Relaxed structures from a DFT study of Ni substituting for Al at the Σ7 (321)[-111] symmetric tilt grain boundary in CsCl-type RuAl

They can include metastable forms and reference structures, such as a clean host or a free molecule. Learned potentials proposed many of the starting structures, and made any amorphous part.

A periodic cell (Al89NiRu90), relaxed in r2SCAN with the first 24 atoms held:
180
Lattice="8.6113 -6.4441 0 6.889 6.4441 0 0 0 24.3946" pbc="T T T"
Ru 3.424 -1.049 1.202
Ru 8.591 -1.049 1.202
Ru 13.757 -1.049 1.202
Al 6.037 -1.088 1.291
Al 11.203 -1.088 1.291
Al 7.759 5.356 1.291
Al 5.936 -0.895 22.916
Al 11.103 -0.895 22.916
Al 7.659 5.549 22.916
Ru 3.324 -0.909 22.984
Ru 8.491 -0.909 22.984
Ru 13.658 -0.909 22.984
Al 4.276 -3.051 24.081
Al 9.443 -3.051 24.081
Al 5.999 3.393 24.081
Ru 6.864 -3.088 24.207
Ru 12.03 -3.088 24.207
Ru 8.586 3.356 24.207
Al 7.646 -5.486 24.324
Al 4.201 0.958 24.324
Al 9.368 0.958 24.324
Ru 1.652 1.001 24.379
Ru 6.818 1.001 24.379
Ru 11.985 1.001 24.379
Ru 8.757 -5.122 2.076
Ru 5.312 1.322 2.075
Ru 10.477 1.324 2.075
Al 2.761 1.316 2.186
Al 7.927 1.32 2.185
Al 13.095 1.317 2.185
Ru 5.089 -2.872 2.71
Ru 10.254 -2.873 2.71
Ru 6.809 3.576 2.719
Al 7.677 -2.841 2.765
Al 4.233 3.604 2.765
Al 9.4 3.607 2.774
Ru 1.727 -0.529 3.627
Al 4.324 -0.533 3.637
Ru 6.897 -0.532 3.623
Al 9.492 -0.531 3.636
Ru 12.064 -0.53 3.624
Al 14.659 -0.531 3.641
Al 9.54 -4.658 4.496
Ru 6.947 -4.646 4.468
Ru 3.505 1.797 4.467
Al 6.097 1.787 4.492
Ru 8.671 1.795 4.469
Al 11.261 1.786 4.493
Ru 3.442 -2.364 5.19
Al 6.006 -2.371 5.165
Ru 8.606 -2.367 5.181
Al 11.17 -2.374 5.153
Ru 5.157 4.079 5.187
Al 7.733 4.073 5.173
Al 2.604 -0.055 6.02
Ru 5.189 -0.056 6.016
Al 7.775 -0.058 6.016
Ru 10.364 -0.063 6.019
Al 12.944 -0.056 6.02
Ru 6.91 6.394 6.027
Al 7.816 -4.197 6.874
Ru 10.394 -4.18 6.867
Ru 6.94 2.247 6.863
Ru 12.113 2.246 6.862
Al 4.374 2.258 6.872
Al 9.536 2.257 6.865
Al 9.467 -1.89 7.549
Al 4.305 -1.892 7.562
Ru 6.895 -1.911 7.575
Ru 12.065 -1.901 7.583
Al 6.03 4.541 7.551
Ru 8.62 4.542 7.587
Al 0.877 0.401 8.402
Ru 3.474 0.423 8.413
Al 6.044 0.39 8.395
Ru 8.642 0.409 8.412
Al 11.213 0.396 8.402
Ru 13.786 0.356 8.449
Al 6.156 -3.704 9.251
Ru 8.731 -3.688 9.285
Al 11.346 -3.671 9.289
Ru 10.449 2.739 9.294
Ru 5.282 2.777 9.312
Al 7.876 2.752 9.252
Ni 12.812 -1.474 9.944
Al 2.498 -1.446 9.903
Al 7.648 -1.444 9.899
Ru 5.103 -1.464 9.977
Ru 10.284 -1.453 9.953
Ru 6.789 4.989 9.966
Al 7.835 -5.468 10.729
Al 4.375 0.958 10.725
Al 9.536 0.964 10.724
Ru 1.819 0.974 10.792
Ru 6.96 0.986 10.778
Ru 12.17 0.954 10.774
Al 9.484 -3.354 12.014
Al 11.202 3.086 12
Ru 6.891 -3.326 12.057
Ru 3.484 -0.95 12.146
Al 6.108 -0.919 12.115
Ru 8.671 -0.946 12.124
Al 11.294 -0.947 12.085
Ru 13.811 -0.931 12.118
Ru 3.448 3.094 12.112
Al 6.031 3.1 12.055
Ru 8.611 3.12 12.054
Al 7.81 5.525 12.108
Ru 1.764 1.034 13.414
Ru 6.938 1.032 13.406
Ru 12.092 1.037 13.389
Al 7.765 -5.401 13.489
Al 4.331 1.044 13.501
Al 9.493 1.053 13.492
Ru 10.216 -1.364 14.241
Ru 6.757 5.062 14.248
Ru 5.045 -1.366 14.259
Al 7.605 -1.348 14.345
Al 12.772 -1.349 14.339
Al 2.422 -1.346 14.355
Ru 8.689 -3.603 14.908
Ru 5.248 2.841 14.921
Ru 10.412 2.853 14.91
Al 6.108 -3.623 14.955
Al 11.277 -3.616 14.958
Al 7.834 2.822 14.969
Al 0.833 0.504 15.82
Ru 3.431 0.516 15.816
Al 6.008 0.507 15.82
Ru 8.603 0.517 15.813
Al 11.174 0.512 15.81
Ru 13.764 0.516 15.809
Ru 6.839 -1.801 16.645
Ru 12.005 -1.796 16.642
Al 4.248 -1.786 16.675
Al 9.416 -1.788 16.663
Ru 8.56 4.648 16.654
Al 5.971 4.659 16.673
Al 7.761 -4.076 17.355
Ru 10.329 -4.081 17.367
Al 4.316 2.372 17.36
Ru 6.884 2.364 17.371
Al 9.485 2.371 17.357
Ru 12.051 2.364 17.369
Ru 8.584 -6.378 18.207
Al 2.558 0.069 18.208
Ru 5.141 0.067 18.206
Al 7.725 0.066 18.204
Ru 10.308 0.066 18.202
Al 12.892 0.067 18.202
Ru 3.391 -2.239 19.046
Al 5.961 -2.242 19.043
Ru 8.558 -2.238 19.039
Al 11.128 -2.242 19.04
Ru 5.112 4.207 19.043
Al 7.682 4.202 19.047
Ru 6.877 -4.517 19.767
Al 9.467 -4.527 19.759
Ru 3.433 1.928 19.769
Al 6.022 1.916 19.761
Ru 8.601 1.927 19.768
Al 11.189 1.914 19.759
Ru 1.679 -0.387 20.591
Al 4.271 -0.37 20.593
Ru 6.846 -0.387 20.59
Al 9.438 -0.371 20.59
Ru 12.013 -0.388 20.589
Al 14.604 -0.37 20.593
Al 7.629 -2.709 21.447
Al 4.184 3.736 21.448
Al 9.35 3.735 21.449
Ru 5.059 -2.698 21.468
Ru 10.225 -2.697 21.468
Ru 6.781 3.746 21.47
Al 2.627 1.486 22.093
Al 7.794 1.485 22.092
Al 12.961 1.485 22.093
Ru 8.637 -4.948 22.174
Ru 5.193 1.496 22.175
Ru 10.359 1.496 22.174

A periodic cell (Al89NiRu90), relaxed in r2SCAN with the first 24 atoms held:
180
Lattice="8.6113 -6.4441 0 6.889 6.4441 0 0 0 24.3946" pbc="T T T"
Ru 3.424 -1.049 1.202
Ru 8.591 -1.049 1.202
Ru 13.757 -1.049 1.202
Al 6.037 -1.088 1.291
Al 11.203 -1.088 1.291
Al 7.759 5.356 1.291
Al 5.936 -0.895 22.916
Al 11.103 -0.895 22.916
Al 7.659 5.549 22.916
Ru 3.324 -0.909 22.984
Ru 8.491 -0.909 22.984
Ru 13.658 -0.909 22.984
Al 4.276 -3.051 24.081
Al 9.443 -3.051 24.081
Al 5.999 3.393 24.081
Ru 6.864 -3.088 24.207
Ru 12.03 -3.088 24.207
Ru 8.586 3.356 24.207
Al 7.646 -5.486 24.324
Al 4.201 0.958 24.324
Al 9.368 0.958 24.324
Ru 1.652 1.001 24.379
Ru 6.818 1.001 24.379
Ru 11.985 1.001 24.379
Ru 8.753 -5.128 2.077
Ru 5.309 1.318 2.077
Ru 10.475 1.316 2.077
Al 2.759 1.312 2.186
Al 7.925 1.313 2.185
Al 13.092 1.312 2.185
Ru 5.09 -2.876 2.711
Ru 10.257 -2.876 2.711
Ru 6.812 3.569 2.713
Al 7.679 -2.844 2.765
Al 4.235 3.601 2.767
Al 9.401 3.6 2.766
Ru 1.73 -0.539 3.626
Al 4.325 -0.54 3.637
Ru 6.897 -0.538 3.625
Al 9.492 -0.539 3.636
Ru 12.064 -0.538 3.624
Al 14.659 -0.539 3.637
Ru 6.948 -4.655 4.465
Al 9.539 -4.667 4.491
Ru 3.504 1.79 4.466
Al 6.095 1.778 4.491
Ru 8.671 1.789 4.465
Al 11.261 1.778 4.491
Ru 3.441 -2.373 5.185
Al 6.008 -2.38 5.169
Ru 8.607 -2.373 5.183
Al 11.174 -2.381 5.167
Ru 5.163 4.071 5.186
Al 7.73 4.063 5.169
Al 2.605 -0.067 6.019
Ru 5.189 -0.068 6.019
Al 7.771 -0.068 6.018
Ru 10.355 -0.068 6.017
Al 12.938 -0.068 6.017
Ru 6.911 6.376 6.02
Al 7.81 -4.199 6.866
Ru 10.38 -4.203 6.858
Al 4.366 2.244 6.867
Ru 6.937 2.241 6.859
Al 9.532 2.245 6.866
Ru 12.103 2.242 6.858
Al 4.301 -1.904 7.569
Ru 6.892 -1.919 7.583
Al 9.466 -1.905 7.565
Ru 12.057 -1.919 7.58
Al 6.024 4.537 7.57
Ru 8.614 4.527 7.582
Al 0.879 0.384 8.408
Ru 3.469 0.4 8.411
Al 6.042 0.381 8.405
Ru 8.636 0.399 8.408
Al 11.209 0.381 8.403
Ru 13.803 0.398 8.407
Al 6.143 -3.714 9.259
Ru 8.713 -3.719 9.291
Al 11.308 -3.716 9.26
Ru 5.266 2.723 9.292
Al 7.864 2.734 9.259
Ru 10.437 2.726 9.289
Al 2.504 -1.458 9.913
Al 7.669 -1.46 9.914
Al 12.839 -1.463 9.907
Ru 5.109 -1.48 9.991
Ru 10.271 -1.479 9.985
Ru 6.833 4.971 9.988
Al 7.805 -5.507 10.722
Al 4.364 0.936 10.726
Al 9.533 0.941 10.723
Ru 1.798 0.958 10.812
Ru 6.974 0.957 10.794
Ru 12.137 0.953 10.795
Al 9.468 -3.349 11.98
Al 6.031 3.085 11.97
Ru 8.611 3.12 12.048
Al 11.198 3.086 11.979
Ru 6.886 -3.336 12.068
Al 6.112 -0.927 12.13
Al 11.271 -0.939 12.125
Ru 3.44 3.095 12.051
Al 7.823 5.524 12.136
Ru 13.819 -0.955 12.166
Ru 3.489 -0.945 12.173
Ru 8.672 -0.935 12.177
Ru 12.096 1.035 13.407
Ru 1.798 1.087 13.431
Ru 6.926 1.054 13.416
Al 7.78 -5.385 13.489
Al 4.331 1.099 13.504
Al 9.494 1.081 13.49
Ru 10.18 -1.391 14.267
Ru 5.021 -1.332 14.274
Ru 6.74 5.059 14.264
Al 12.716 -1.391 14.359
Al 2.412 -1.331 14.367
Al 7.58 -1.349 14.36
Ru 8.725 -3.606 14.911
Ni 11.283 -3.563 14.937
Ru 10.417 2.862 14.915
Al 6.104 -3.611 14.956
Al 7.845 2.828 14.973
Ru 5.239 2.86 14.956
Al 0.829 0.498 15.817
Al 6.012 0.519 15.83
Ru 8.605 0.519 15.811
Al 11.17 0.515 15.817
Ru 13.757 0.515 15.803
Ru 3.424 0.556 15.807
Ru 6.836 -1.8 16.647
Al 4.247 -1.786 16.685
Al 9.405 -1.778 16.681
Ru 11.994 -1.795 16.664
Al 5.97 4.675 16.693
Ru 8.565 4.652 16.656
Ru 10.358 -4.065 17.296
Al 7.77 -4.075 17.351
Al 4.325 2.381 17.366
Ru 6.891 2.373 17.372
Al 9.49 2.372 17.361
Ru 12.056 2.366 17.371
Ru 8.596 -6.362 18.209
Al 2.561 0.079 18.203
Ru 5.139 0.07 18.198
Al 7.726 0.069 18.206
Ru 10.319 0.068 18.203
Al 12.907 0.085 18.213
Ru 3.388 -2.232 19.048
Al 5.96 -2.236 19.044
Ru 8.561 -2.24 19.043
Al 11.125 -2.244 19.047
Ru 5.111 4.22 19.046
Al 7.681 4.209 19.048
Ru 6.88 -4.507 19.769
Al 9.471 -4.522 19.754
Ru 3.426 1.932 19.765
Al 6.019 1.917 19.761
Ru 8.599 1.93 19.766
Al 11.189 1.921 19.761
Ru 1.681 -0.383 20.59
Al 4.273 -0.364 20.591
Ru 6.846 -0.387 20.588
Al 9.438 -0.367 20.589
Ru 12.013 -0.384 20.592
Al 14.607 -0.362 20.594
Al 4.183 3.736 21.448
Ru 5.058 -2.695 21.47
Al 7.628 -2.706 21.451
Ru 10.225 -2.695 21.467
Al 9.348 3.736 21.45
Ru 6.778 3.75 21.467
Al 2.627 1.487 22.093
Al 7.791 1.486 22.092
Al 12.961 1.486 22.092
Ru 8.639 -4.945 22.175
Ru 5.188 1.499 22.174
Ru 10.357 1.498 22.175

A periodic cell (Al89NiRu90, net moment 1.2 μB), relaxed in r2SCAN with the first 24 atoms held:
180
Lattice="8.6113 -6.4441 0 6.889 6.4441 0 0 0 24.3946" pbc="T T T"
Ru 3.424 -1.049 1.202
Ru 8.591 -1.049 1.202
Ru 13.757 -1.049 1.202
Al 6.037 -1.088 1.291
Al 11.203 -1.088 1.291
Al 7.759 5.356 1.291
Al 5.936 -0.895 22.916
Al 11.103 -0.895 22.916
Al 7.659 5.549 22.916
Ru 3.324 -0.909 22.984
Ru 8.491 -0.909 22.984
Ru 13.658 -0.909 22.984
Al 4.276 -3.051 24.081
Al 9.443 -3.051 24.081
Al 5.999 3.393 24.081
Ru 6.864 -3.088 24.207
Ru 12.03 -3.088 24.207
Ru 8.586 3.356 24.207
Al 7.646 -5.486 24.324
Al 4.201 0.958 24.324
Al 9.368 0.958 24.324
Ru 1.652 1.001 24.379
Ru 6.818 1.001 24.379
Ru 11.985 1.001 24.379
Ru 8.754 -5.128 2.076
Ru 5.312 1.319 2.075
Ru 10.478 1.317 2.076
Al 2.76 1.312 2.185
Al 7.927 1.314 2.184
Al 13.093 1.311 2.185
Ru 5.091 -2.876 2.71
Ru 10.258 -2.876 2.711
Ru 6.813 3.568 2.712
Al 7.679 -2.844 2.762
Al 4.235 3.6 2.766
Al 9.402 3.6 2.765
Ru 1.732 -0.539 3.625
Al 4.327 -0.537 3.637
Ru 6.898 -0.537 3.622
Al 9.493 -0.538 3.635
Ru 12.065 -0.539 3.626
Al 14.66 -0.54 3.638
Ru 6.951 -4.654 4.464
Al 9.541 -4.668 4.489
Ru 3.504 1.791 4.465
Al 6.095 1.778 4.493
Ru 8.673 1.791 4.465
Al 11.264 1.779 4.49
Ru 3.442 -2.373 5.183
Al 6.009 -2.38 5.163
Ru 8.61 -2.374 5.177
Al 11.176 -2.382 5.169
Ru 5.163 4.072 5.186
Al 7.731 4.063 5.169
Al 2.61 -0.068 6.019
Ru 5.192 -0.07 6.021
Al 7.775 -0.069 6.013
Ru 10.36 -0.064 6.015
Al 12.945 -0.063 6.019
Ru 6.916 6.376 6.018
Al 7.816 -4.203 6.862
Ru 10.381 -4.205 6.857
Al 4.368 2.243 6.866
Ru 6.94 2.239 6.861
Al 9.538 2.247 6.865
Ru 12.108 2.242 6.86
Al 4.303 -1.909 7.564
Ru 6.899 -1.926 7.572
Al 9.475 -1.906 7.551
Ru 12.063 -1.909 7.58
Al 6.028 4.542 7.561
Ru 8.617 4.526 7.585
Al 0.882 0.381 8.403
Ru 3.469 0.396 8.418
Al 6.048 0.379 8.402
Ru 8.647 0.396 8.401
Al 11.216 0.38 8.404
Ru 13.814 0.405 8.419
Al 11.341 -3.706 9.237
Al 6.157 -3.716 9.26
Ru 8.752 -3.704 9.305
Ru 5.287 2.731 9.287
Al 7.876 2.727 9.261
Ru 10.445 2.715 9.296
Al 2.5 -1.472 9.913
Al 7.655 -1.455 9.891
Al 12.83 -1.458 9.907
Ru 5.105 -1.489 9.977
Ru 10.252 -1.495 9.987
Ru 6.827 4.966 9.984
Al 7.821 -5.478 10.74
Al 4.39 0.939 10.712
Al 9.53 0.922 10.731
Ru 6.99 0.941 10.79
Ru 1.811 1.004 10.802
Ru 12.133 0.958 10.805
Ni 9.434 -3.428 11.985
Ru 6.892 -3.306 12.049
Ru 3.425 3.061 12.03
Al 6.028 3.069 11.978
Al 11.195 3.118 12.007
Ru 8.652 -1.02 12.147
Al 11.274 -0.971 12.124
Ru 3.465 -0.909 12.144
Al 6.08 -0.924 12.122
Ru 8.607 3.105 12.063
Al 7.828 5.528 12.121
Ru 13.833 -0.949 12.153
Ru 6.94 1.031 13.408
Ru 12.088 1.04 13.398
Ru 1.773 1.1 13.377
Al 7.781 -5.356 13.471
Al 9.482 1.034 13.486
Al 4.346 1.058 13.494
Ru 5.037 -1.366 14.269
Ru 10.185 -1.364 14.266
Al 2.424 -1.343 14.342
Ru 6.753 5.088 14.263
Al 7.582 -1.325 14.366
Al 12.751 -1.331 14.358
Ru 8.717 -3.572 14.901
Ru 10.412 2.847 14.905
Ru 5.258 2.864 14.911
Al 6.115 -3.614 14.958
Al 11.297 -3.601 14.98
Al 7.837 2.829 14.957
Al 0.845 0.524 15.814
Ru 3.431 0.524 15.798
Al 6.006 0.519 15.822
Ru 8.604 0.525 15.823
Al 11.175 0.52 15.823
Ru 13.776 0.529 15.802
Ru 8.556 4.656 16.641
Al 4.243 -1.782 16.676
Ru 6.839 -1.797 16.655
Al 9.414 -1.778 16.692
Ru 12.004 -1.784 16.653
Al 5.968 4.668 16.683
Al 7.764 -4.07 17.36
Ru 10.329 -4.074 17.372
Al 4.318 2.376 17.356
Ru 6.885 2.371 17.369
Al 9.485 2.382 17.359
Ru 12.053 2.372 17.369
Ru 8.587 -6.37 18.205
Al 2.56 0.073 18.2
Ru 5.139 0.072 18.203
Al 7.723 0.073 18.21
Ru 10.308 0.077 18.211
Al 12.896 0.077 18.203
Ru 3.388 -2.231 19.044
Al 5.958 -2.236 19.048
Al 11.125 -2.237 19.046
Ru 5.11 4.212 19.045
Al 7.682 4.208 19.042
Ru 8.555 -2.234 19.05
Ru 6.877 -4.511 19.769
Al 9.466 -4.525 19.761
Ru 3.431 1.932 19.768
Al 6.02 1.92 19.758
Ru 8.598 1.933 19.769
Al 11.188 1.922 19.761
Ru 1.679 -0.384 20.589
Al 4.271 -0.365 20.592
Ru 6.844 -0.382 20.593
Al 9.437 -0.365 20.594
Ru 12.013 -0.384 20.59
Al 14.605 -0.366 20.591
Al 4.182 3.736 21.45
Al 9.349 3.737 21.449
Ru 5.057 -2.695 21.47
Al 7.626 -2.707 21.452
Ru 10.224 -2.695 21.469
Ru 6.779 3.749 21.468
Al 2.627 1.487 22.093
Al 7.794 1.489 22.094
Al 12.961 1.486 22.093
Ru 8.636 -4.946 22.176
Ru 5.193 1.498 22.176
Ru 10.36 1.498 22.176
